Simulation summary

* clean monoclinic HfO2(-111) surface, surface O atom (bonded to Hf, and to W of the adsorbate; 1.2 Å above the adsorbate-free surface's top heavy atom) beside reacted WCl6 (split into Cl5W (on Hf and O) and Cl (on Hf)), coverage 0.76 per nm²: r2SCAN+rVV10 (remark: other products may be lower) interatomic distance between bonded O and Hf atoms 2.22 angstrom, O(surface)-W(adsorbate) bond distance 1.75 angstrom